{"compound": "KAu₄Sn₆", "space_group": "#70", "system": "crystal structure from r²SCAN, cell edges a, b, c in order of increasing length", "method": "HSE", "ballistic conductance per area (across the (111) plane) [×10¹⁵ S/m²]": 0.326}
{"compound": "yttrium and niobium co-doped tetragonal-phase HfO₂ (P42/nmc), at 6.25% and 6.25% of cation sites, respectively", "system": "fully relaxed, single Hf₂₈Y₂Nb₂O₆₄ SQS", "method": "r2SCAN+rVV10", "remark": "the tetragonal cell is distorted, and is tetragonal only on average; the cell is held, and may deform if free", "mean Born effective charge of Y [e]": 4.00, "mean Born effective charge of Hf [e]": 5.28, "mean Born effective charge of Nb [e]": 6.00, "mean Born effective charge of O [e]": -2.62}
{"compound": "NbS", "space_group": "#187", "system": "(0001) single crystal, transport along [112̄0], fully diffuse surface scattering (p = 0)", "method": "r2SCAN + a Boltzmann size-effect model", "remark": "not checked against measurements; its bulk resistivity comes from a calculation that missed its lab check", "square-wire resistivity at 295 K (5 nm wide) [μΩ cm]": 43.3, "square-wire resistivity at 295 K (10 nm wide) [μΩ cm]": 32.8, "square-wire resistivity at 295 K (20 nm wide) [μΩ cm]": 27.7}
{"compound": "amorphous InGaZnO₄ generated with a cooling rate of 270 K/ps", "system": "Ga atom (bonded to 5 O; 3.54 Å from the defect) at interstitial H (charge -1; as H on metal; nearest metals Zn at 1.6 Å, In at 1.8 Å, Ga at 2.5 Å, Zn at 3.0 Å and In at 3.2 Å)", "method": "LAK on r2SCAN geometries", "remark": "such values missed their lab check; a learned potential made the glass; usually not the lowest form at this charge", "quadrupole coupling C_Q of ⁷¹Ga [MHz]": -19.9}
{"compound": "theta-TaN", "space_group": "P-6m2", "system": "Be on Ta's site", "method": "RPBE", "remark": "not checked against measurements", "relaxation volume [Å³]": -2.9, "local moment on the solute [μB]": 0.0, "change in the total moment from the defect [μB]": 0.0, "slope of the formation energy with tensile biaxial strain in the (001) plane [meV/%]": 116, "slope of the formation energy with tensile strain under uniaxial stress along [100] [meV/%]": 41}
{"compound": "Si₂N₂O with an amorphous structure", "system": "one H2O molecule, TS geometry, bottleneck site of one supercell, within a ring formed by 6 Si, 3 N and 3 O atoms, centred 1.4 Å from the closest atom of the undistorted network, shortest contact H···O = 1.47 Å", "method": "r2SCAN+rVV10", "remark": "a learned potential made the glass; for the intact gas, which may also react with the glass", "harmonic wavenumber of the guest with the glass held still (highest mode) [cm-1]": 3510, "harmonic wavenumber of the guest with the glass held still (2nd highest mode) [cm-1]": 2990, "harmonic wavenumber of the guest with the glass held still (3rd highest mode) [cm-1]": 1540, "harmonic wavenumber of the guest with the glass held still (4th highest mode) [cm-1]": 1090, "harmonic wavenumber of the guest with the glass held still (5th highest mode) [cm-1]": 910, "harmonic wavenumber of the guest with the glass held still (6th highest mode) [cm-1]": 770}
{"compound": "(Fe_WV_S) pair in suspended monolayer 2H-WS₂", "method": "rev-vdW-DF2", "remark": "its spin or shape changed in this method; such values missed their lab check", "transition level above valence band (+1/0) [eV]": 0.02, "transition level below conduction band (+1/0) [eV]": 1.84, "transition level relative to the vacuum level (+1/0) [eV]": -5.91}
{"compound": "bare C54 TiSi₂(001) surface", "system": "reaction Hf(NMe2)4 → C8H23HfN4* + H* (by C-H scission; Hf(NMe2)4 = tetrakis(dimethylamido)hafnium) at a full inhibitor layer of pyridine (bound by pyridine → C5H4N* + H*; 3.8 per nm²), less one molecule per cell,, A = 1.57 nm², P = 10 Pa", "method": "transition-state theory on optB88-vdW//r2SCAN+rVV10", "remark": "not checked against measurements; from a constrained structure, not a true saddle; its electronic state is in doubt; the slab has a lower form; with estimated vibrations", "Arrhenius activation energy of the reaction from the adsorbed state (250 °C) [eV]": 1.78, "log10 of the rate constant of the reaction from the adsorbed state in s⁻¹ (250 °C)": -9.1, "log10 of the reverse rate constant in s⁻¹ (250 °C)": 1.8, "log10 of the reaction probability per collision (250 °C)": -18.0}
{"compound": "wurtzite Al0.67Sc0.33N with Gd on 2.08% of the cation sites", "system": "stress-free, one quasi-random Al31Sc16GdN48 cell", "method": "HSE", "remark": "not checked against measurements", "lattice constant a [Å]": 3.279, "lattice constant c [Å]": 5.005}
{"compound": "the gas-phase reaction Ir(dmp)3 → Ir(dmp)2 + dmp", "system": "dmp: 3-dimethylaminopropyl", "method": "a collision-limit estimate on PBE0-D3(BJ)", "remark": "not checked against measurements", "log10 of an upper bound on the high-pressure rate constant in s⁻¹ (200 °C)": -7.4, "log10 of an upper bound on the high-pressure rate constant in s⁻¹ (300 °C)": -2.1, "log10 of an upper bound on the high-pressure rate constant in s⁻¹ (400 °C)": 1.5}
{"compound": "Al₃Sc", "space_group": "#221", "system": "freestanding 3.07-nm-thick (111)-oriented thin film, 13 monolayers", "method": "PBEsol on rescaled r2SCAN geometries", "density of states at the Fermi level [states/(eV atom)]": 0.343}
{"compound": "the Nb adatom on Si-terminated C40 NbSi2(10-11)", "system": "top atoms shifted to the lowest form found in the cut's own cell", "method": "r²SCAN", "remark": "not checked against measurements; its lowest form is Nb on Si's site plus Si adatom; a lower path may exist; uses lower magnetic states in which it wasn't relaxed; this form of the face wouldn't be stable in equilibrium", "Vineyard attempt frequency (across [010]) [THz]": 2.1, "magnitude of the saddle's imaginary frequency (across [010]) [THz]": 2.7}